{"formula": "β-Sr2SiO4", "sg": "P21/c", "xc": "r²SCAN", "ρ_calc [g/cm³]": 4.54, "formation energy with respect to competing phases [meV atom⁻¹]": -59, "E_coh [eV atom⁻¹]": 6.08, "expt.": "Sr2SiO4 (phase not stated): density = 4.5 g/cm³"}
{"formula": "CaAcIn2", "sg": "Fm-3m, #225", "xc": "r²SCAN", "ρ_calc [g/cm³]": 6.46, "formation energy with respect to competing phases [meV atom⁻¹]": 28, "E_coh [eV atom⁻¹]": 3.17, "N(EF) [per eV per atom]": 0.67}
{"formula": "Lu2Rh9B6", "sg": "P6/mmm, #191", "xc": "r²SCAN", "ρ_calc [g/cm³]": 9.84, "formation energy with respect to competing phases [meV atom⁻¹]": 1, "E_coh [eV atom⁻¹]": 6.25, "N(EF) [per eV per atom]": 0.17}
{"formula": "RuIrSb4C6O6F26", "sg": "P1, #1", "xc": "r2SCAN+rVV10", "ρ_calc [g/cm³]": 3.63, "formation energy with respect to competing phases [meV atom⁻¹]": 111, "E_coh [eV atom⁻¹]": 4.44}
{"formula": "NaVTeO6", "sg": "P-31c, #163", "xc": "r²SCAN", "ρ_calc [g/cm³]": 4.34, "formation energy with respect to competing phases [meV atom⁻¹]": 39, "E_coh [eV atom⁻¹]": 4.56}
{"formula": "LiAgCl4", "sg": "C2/c, #15", "xc": "r2SCAN+D4", "ρ_calc [g/cm³]": 3.16, "formation energy with respect to competing phases [meV atom⁻¹]": 17}
{"formula": "Y3N2", "sg": "R-3m, #166", "xc": "optB86b-vdW", "ρ_calc [g/cm³]": 5.38, "formation energy with respect to competing phases [meV atom⁻¹]": 43, "N(EF) [per eV per atom]": 0.71}
{"formula": "Ho3ScO6", "sg": "R-3", "xc": "r²SCAN", "ρ_calc [g/cm³]": 7.62, "formation energy with respect to competing phases [meV atom⁻¹]": -7}
{"formula": "thulium oxysulfide", "sg": "P-3m1, #164", "xc": "r²SCAN", "ρ_calc [g/cm³]": 8.62, "formation energy with respect to competing phases [meV atom⁻¹]": -105, "expt.": "density = 8.59 g/cm³ (X-ray)"}
{"formula": "ZnGaAlSe4", "sg": "I-4, #82", "xc": "r²SCAN", "ρ_calc [g/cm³]": 4.68, "formation energy with respect to competing phases [meV atom⁻¹]": 1}
{"formula": "Sr4Ca11CrO16", "sg": "I4/mmm, #139", "xc": "r2SCAN0", "ρ_calc [g/cm³]": 3.97, "formation energy with respect to competing phases [meV atom⁻¹]": 83}
{"formula": "Na4Ti5O12", "sg": "P-3, #147", "xc": "r2SCAN+rVV10", "ρ_calc [g/cm³]": 3.76, "formation energy with respect to competing phases [meV atom⁻¹]": -20, "E_coh [eV atom⁻¹]": 6.04}
{"formula": "Y2GeP", "sg": "Cmcm", "xc": "HSE06", "ρ_calc [g/cm³]": 5.12, "formation energy with respect to competing phases [meV atom⁻¹]": 10}
{"formula": "Sr3Ta2O7", "sg": "I4/mmm, #139", "xc": "HSE06", "ρ_calc [g/cm³]": 7.35, "formation energy with respect to competing phases [meV atom⁻¹]": 117}
{"formula": "Y3Pt5Cu2", "sg": "P4/mbm, #127", "xc": "r²SCAN", "ρ_calc [g/cm³]": 12.70, "formation energy with respect to competing phases [meV atom⁻¹]": 24, "E_coh [eV atom⁻¹]": 5.83, "N(EF) [per eV per atom]": 0.38}
{"formula": "Cu7In8GeS16", "sg": "I-4, #82", "xc": "r2SCANh", "ρ_calc [g/cm³]": 4.60, "formation energy with respect to competing phases [meV atom⁻¹]": 87}